compound  space group  case  observed  functional  remark  result
scandium indium nitride (Sc$_{4}$InN$_{5}$)  I4/mmm  (110) face, 6.8 Å thick film  -  DFT-PBE  -  electron affinity (EA) 2.8 eV
chromium sulfide bromide  Pmmn  2D form, 1 layer thick  -  DFT (r2SCAN)  -  ionization energy 6.5 eV
strontium platinum antimonide (SrPtSb)  P$\bar{6}$m2  ε$_{biaxial}$ = +0.75%, strain plane (0001) in the ordered-cell basis  -  DFT (r2SCAN)  -  DOS within ~0.4 eV of E$_{F}$ 0.458 states/eV per atom
hafnium silicate (010) surface  Cmmm  6.5 Å thick film  -  DFT (r2SCAN)  -  ionization energy 7.6 eV
AlAs$_{3}$GaIn$_{2}$Sb  Pm  neutral antimony vacancy (V$_\text{Sb}$), supercell of 32 atoms  -  DFT (LDA)  doubtful  net spin magnetic moment per cell 0.142 μ_B; highest spin magnetic moment among all atomic sites 0.023 μ_B
Ge4SSeTe2  Pm  nanosheet, number of layers: 1  -  rev-vdW-DF2  -  mean distance to the closest neighbouring atom 2.579 Å; out-of-plane distance between the outermost atoms 8.405 Å; length of lattice vector a 4.033 Å; lattice parameter b 4.413 Å
CsICl2  R-3m  -  a = 6.328, c = 12.216 Å (CsCl2I type, 299 K), density 3.86 g/cm³  DFT (LDA)  -  length of lattice vector a 6.016 Å; cell length c 12.02 Å; density 4.372 g/cc; mean distance to the closest neighbouring atom 2.766 Å; min. internuclear distance 2.527 Å
molybdenum trioxide-II  P2$_{1}$/m  2D form, 3-layer  MoO3 (Pnma): electron affinity 6.4 eV  DFT-PBEsol  -  electron affinity (EA) 6.8 eV